{"formula": "InMnNi2", "sg": "#225", "case": "(110) facet, film 6.4 angstroms in thickness", "xc": "LDA", "γ_surf [J m⁻²]": 2.03}
{"formula": "AuNa2", "sg": "#140", "case": "(101) facet, film 6.5 angstroms in thickness", "xc": "PET-OMAD-S (machine-learned potential)", "γ_surf [J m⁻²]": 0.40}
{"formula": "rock-salt ZnO", "case": "(001) facet, film 6.5 angstroms in thickness", "xc": "PBE", "γ_surf [J m⁻²]": 0.61}
{"formula": "rutile RhO2", "case": "(110) facet, film 9.5 angstroms in thickness", "xc": "optB88-vdW", "γ_surf [J m⁻²]": 1.55}
{"formula": "antifluorite Na2Te", "case": "(110) facet, film 12.9 angstroms in thickness", "xc": "revPBE+D3(BJ)", "remark": "doubtful: it includes the strain energy of another functional's geometry", "γ_surf [J m⁻²]": 0.47}
{"formula": "orthorhombic Mo2C", "case": "(010) facet, film 9.1 angstroms in thickness", "xc": "revPBE", "remark": "doubtful: it includes the strain energy of another functional's geometry", "γ_surf [J m⁻²]": 2.94}
{"formula": "dhcp Co", "sg": "P63/mmc", "case": "(10-10) surface, 6.5 Å film", "xc": "r²SCAN", "remark": "doubtful: it includes the strain energy of another functional's geometry", "γ_surf [J m⁻²]": 2.44, "experimental value": "Co (Fm-3m): mean surface energy 1.95 J/m² (solid at melting point)"}
{"formula": "ZnSiS3", "sg": "#9", "case": "(010) facet, film 11.1 angstroms in thickness", "xc": "PBEsol", "γ_surf [J m⁻²]": 0.51}